Computed values

SevenNet-l3i5 (machine-learned potential) gives Ga₂CS (#122) (remark: without LO-TO splitting) a highest optical phonon frequency at Γ of 591 cm⁻¹.

LDA predicts that GaAlBAs₃ (#8) has a mh* (harmonic average over directions) of 0.178 m_0.

HSE06 gives Ag3Ni2F7 (I4/mmm) (at 16 GPa) a calculated band gap Eg of 2.9 eV.

evGW0@r2SCAN predicts that chalcopyrite AgInSe2 (I-42d) (+1.6% uniaxial strain along [001]) has a strong optical absorption onset E_onset at 10 μm⁻¹ of 2.109 eV, a power reflection coefficient at 589 nm of 25.27 %, a refractive index at 589 nm of 2.938, an optical extinction coefficient at a wavelength of 589 nm of 0.467, a refractive index at 193 nm of 2.418 and an optical extinction coefficient at a wavelength of 193 nm of 1.629. In the lab, unstrained AgInSe2 (chalcopyrite, I-42d) shows a refractive index of 2.62 (at 10600 nm).

rSCAN predicts that WCu₃ (#225) has an electronic DOS in a window of about ±0.2 eV centered on the Fermi energy of 0.574 states/eV per atom and an average electron speed at the Fermi level of 3.575 10⁵ m/s.

HSE06+D3 gives C₃H₇PO₂ (#2) (under 4 GPa) an average electron effective mass of 3.43 m_0.

EAM (force field) gives TiW₄ (#87) a shear modulus (VRH average) of 129.1 GPa, a polycrystalline Young's modulus (Hill) of 329.7 GPa, a C11 of 408.3 GPa, a C12 of 149.4 GPa, a C13 of 170.7 GPa and a C33 of 417.0 GPa.

r2SCAN gives GeSi₈C (#160) an electronic DOS in a window of about ±0.2 eV centered on the Fermi energy of 0.036 states/eV per atom, a shear modulus (VRH average) of 66.10 GPa, a polycrystalline Young's modulus (Hill) of 162.9 GPa, a C11 of 181.8 GPa, a C12 of 61.48 GPa and a C13 of 47.29 GPa.

PBEsol predicts that Rb₂SiH₆ (#225) has a mh* (harmonic average over directions) of 1.227 m_0, a shear modulus (VRH average) of 10.98 GPa, a polycrystalline Young's modulus (Hill) of 27.81 GPa, a C11 of 33.51 GPa and a C12 of 12.97 GPa.

PBEsol gives TaCo₃ (#139) a calculated band gap Eg of 0.0 eV.

r2SCAN predicts that Sc4CdCu2Zn (R-3m) (+1.5% biaxial strain in the (0001) plane, other dimensions held) has an average nearest-neighbor distance of 2.836 angstrom, a smallest first-neighbour distance of cadmium of 2.960 angstrom and a longest Cd–neighbour distance in the first coordination sphere of 3.351 angstrom.

optPBE-vdW gives Ca2LaPt2PdGe3 (Amm2) a formation energy per atom of -0.9 eV per atom.

r2SCAN predicts that In2AlPAs2 (P3m1) (at 3 GPa) has an average electron effective mass of 0.09 m_0.

PBEsol predicts that Al₄GeSb₂Se (#121) (in the unit cell of Ga₄GeSb₂Se) has a Debye temperature (elastic) of 304.4 K.

GW (G0W0@PBEsol) predicts that Rb₂Si₂Se₅ (#15) ((001) in-plane biaxial strain of -3.6%) has a calculated direct gap Eg,dir of 3.822 eV.

HSE06+D3 gives CCl₃F₃Si (#12) (under 2 GPa) (remark: doubtful: two programs disagree under rVV10) a relative volume change of -15.99 %.

MACE-MPA-0+D3(BJ) (machine-learned potential) gives Ca₂CrVO₆ (#12) a min. optical phonon freq. at Γ (imag. as negative) of 77.54 cm⁻¹.

r2SCAN predicts that TiNi₂Si₃ (#160) (under 3 GPa) has a calculated band gap Eg of 0.0 eV.

MACE-MPA-0 (machine-learned potential) predicts that ErCu₂As₂ (#164) has a min. optical phonon freq. at Γ (imag. as negative) of 72.94 cm⁻¹.

PBEsol gives MoNiAg2Al6 (Amm2) (at 6 GPa) an atomic volume of 14 Å³ per atom.

PET-OMat-S (machine-learned potential) predicts that Rh₂Au₄In₇Sn (#6) (remark: without LO-TO splitting) has a highest optical phonon frequency at Γ of 180 cm⁻¹.

MACE-MPA-0 (machine-learned potential) gives ordered Mg₀.₅Zn₀.₅O (#31) an atomic volume of 12 Å³ per atom.

B3LYP gives SiGe (P-4m2) (+1.5% biaxial strain in the (100) plane) a strong optical absorption onset E_onset at 10 μm⁻¹ of 3.083 eV, a power reflection coefficient at 589 nm of 32.67 %, a refractive index at 589 nm of 3.668, an optical extinction coefficient at a wavelength of 589 nm of 0.024, a refractive index at 193 nm of 1.808 and an optical extinction coefficient at a wavelength of 193 nm of 3.339.

rVV10 gives C₁₄H₁₀N₄O₄ (#2) (-1.6% uniaxial deformation along [100]) a strain energy of 0.074 meV per atom and a uniaxial stress σ (positive in tension) of -0.176 GPa.